Calculated properties

compound, symmetry, case, method, remark, result
tetragonal ordered Cd0.5Zn0.5Te, No. 115, Ag_i center, r²SCAN+rVV10, -, interstitial silver binding energy -1.99 eV; relaxation volume of one Ag interstitial 17.9 Å3; change in total magnetic moment of the cell on adding one Ag atom 0.00 μ_B
orthorhombic Ti3SiN, No. 63, Ag_i center, DFT-r2SCAN, with the framework broken, interstitial silver binding energy -6.27 eV
orthorhombic BaZn2Si2O7, No. 63, Ag_i center, DFT-r2SCAN, -, interstitial silver binding energy -3.50 eV; relaxation volume of one Ag interstitial 11.1 Å3; change in total magnetic moment of the cell on adding one Ag atom 0.00 μ_B
tetragonal ordered Mg0.2Hg0.8Te, No. 119, Ag_i center, r²SCAN+rVV10, may include the filling of a band, interstitial silver binding energy -1.13 eV
beta-Ga2Se3, Cc, interstitial Ag, DFT-r2SCAN, may include the filling of a band, interstitial silver binding energy -1.26 eV